Simulation summary

formula & space group & system & theory & result & expt. \\
\hline
cubic nickel diphosphide & - & - & DFT-r2SCAN & ρ 4.98 g/cm3; ΔE vs. competing phases 10 meV per atom; E_coh 4.23 eV per atom; N(E_F) 0.06 per eV per atom & density 4.7 g/cm³ (pyrite) \\
Nb10C7 & No. 12 & - & DFT-r2SCAN & heat of formation -0.61 eV per atom & - \\
Sc3SnN2(0001) & No. 194 & - & DFT-r2SCAN & surface energy γ 1.98 J/m2 & - \\
cupric triflate & No. 2 & - & r2SCAN+U+rVV10 & G 12 GPa; elastic modulus (E) 31 GPa & - \\
Ga2GeTe & No. 122 & temperature: 300, carriers: electrons, doping: 19 & phonons at Γ and the response to a field (r2SCAN+rVV10) & static dielectric constant used in AMSET 16.1; effective polar phonon energy 23 meV & - \\
YNi4Zn8 & No. 139 & - & DFT-r2SCAN & volume 13.7 Å³/atom & - \\
MgGa2GeN4 & No. 121 & - & DD-RSH-CAM with spin-orbit coupling & theoretical bandgap 4.00 eV & - \\
Nb3Ge2 & No. 127 & - & r2SCAN+rVV10 & heat of formation -0.52 eV per atom & - \\
MgAl2GeN4 & No. 121 & - & Boltzmann equation in r2SCAN & Wigner coherence term as a fraction of the total lattice thermal conductivity at 300 K (r2SCAN, Boltzmann transport) 0.18 %; anisotropy factor κ_lat(max)/κ_lat(min) at T = 300 K from the BTE with the r2SCAN meta-GGA 1.04; lowest principal lattice thermal conductivity at 300 K from the phonon Boltzmann equation with r2SCAN force constants 89.98 W/mK; average relative linewidth ⟨Γ/ω⟩ at 300 K from the r2SCAN phonon Boltzmann equation 0.25 %; r2SCAN direction-averaged lattice thermal conductivity κ_L at 300 K 92.38 W/mK & - \\
Ba2Hf7O16 & R-3 & - & Boltzmann equation in the hybrid HSE06 & relative coherence contribution to the lattice thermal conductivity at 300 K (BTE, HSE06) 14.26 %; ratio of maximum to minimum directional lattice thermal conductivity at 300 K from the Boltzmann transport equation with HSE06 1.50; lattice contribution to the thermal conductivity at 300 K, minimized over direction (Boltzmann equation, HSE06 hybrid functional) 3.97 W/mK; average phonon linewidth as a percentage of frequency at 300 K from a BTE calculation at the HSE06 level 2.74 %; average κ_L at 300 K (HSE06, BTE) 4.63 W/mK; directionally averaged HSE06 κ_L at 300 K with 20 nm grains 2.25 W/mK & - \\
Hf2AlC MAX phase & P63/mmc & - & DFT-PBEsol & G 110 GPa; elastic modulus (E) 263 GPa & - \\
Sc2AsSe & No. 194 & - & DFT-r2SCAN & G 59 GPa; elastic modulus (E) 145 GPa & - \\
dirubidium chromate & No. 62 & - & DFT-HSE06 & theoretical bandgap 4.60 eV & - \\
1T-lithium titanium disulfide & - & - & r2SCAN+rVV10 & ρ 3.11 g/cm3; ΔE vs. competing phases -37 meV per atom; E_coh 4.82 eV per atom; N(E_F) 0.33 per eV per atom & - \\
alpha-Bi4(P2Se6)3 & - & - & r2SCAN+rVV10 & G 14 GPa; elastic modulus (E) 35 GPa & - \\
calcite lutetium orthoborate & No. 167 & - & full matrix elements in PBEsol, on HSE06's bands & full-matrix-element electron mobility 55 cm2/V·s & - \\
Hf4PdC3 & No. 166 & - & DFT-r2SCAN & thermal-conductivity-weighted median phonon mean free path at 300 K from r2SCAN BTE calculations 13.9 nm; fractional four-phonon contribution to the inverse lifetime of heat-carrying phonons at 300 K from Boltzmann transport theory at the r2SCAN level 11.5 % & - \\
CuNpSe2 & No. 14 & - & r2SCAN with independent particles and HSE06's gap, where absorption reaches 1 per μm & photon energy at which the absorption coefficient reaches 1 μm⁻¹ 1.58 eV & - \\
Sc4Bi3 & No. 220 & - & r2SCAN+rVV10 & highest magnetic moment on any atom 0.52 Bohr magnetons; μ_0M 0.20 T; unsigned degree of spin polarisation at E_F 99 %; min(E_non-FM) − E_FM 39 meV per magnetic atom & - \\
Y2TiO5 & No. 62 & - & G0W0 from r2SCAN (with r2SCAN's spin-orbit coupling added) & theoretical spin-orbit-corrected G0W0 minimum direct gap 4.23 eV; theoretical difference between the direct and fundamental band gaps (G0W0+SOC) 0.00 eV & - \\
TiIrO4 & No. 65 & - & DFT-r2SCAN & volume 10.6 Å³/atom & - \\
Mg3Nb6O11 & P-3m1 & - & Boltzmann equation in r2SCAN & Wigner coherence term as a fraction of the total lattice thermal conductivity at 300 K (r2SCAN, Boltzmann transport) 1.81 %; anisotropy factor κ_lat(max)/κ_lat(min) at T = 300 K from the BTE with the r2SCAN meta-GGA 1.22; lowest principal lattice thermal conductivity at 300 K from the phonon Boltzmann equation with r2SCAN force constants 15.84 W/mK; average relative linewidth ⟨Γ/ω⟩ at 300 K from the r2SCAN phonon Boltzmann equation 0.74 %; r2SCAN direction-averaged lattice thermal conductivity κ_L at 300 K 18.1 W/mK & - \\
SrCaZn & Pnma & (101) surface & DFT-r2SCAN & surface energy γ 0.48 J/m2 & - \\
SrZnH4 & No. 88 & - & DFT-HSE06 & theoretical bandgap 3.58 eV & - \\